Calculated properties

With r2SCAN+rVV10, we obtain for a Cl atom (in ClF2; bonded to 2 F, and to O of the surface) of reacted ClF3 (split into ClF2 (on In and O) and F (on Zn)) on pristine am-InGaZnO4 surface (adsorbate coverage of 0.86 per nm²) (remark: one small patch, and a learned potential made the glass; other products may be lower) a shortest bond length Cl-F of 1.68 Å, a longest bond length Cl-F of 1.96 Å, a bond length Cl-O (to the surface) of 1.60 Å and a height above the adsorbate-free surface's top heavy atom of 1.0 Å.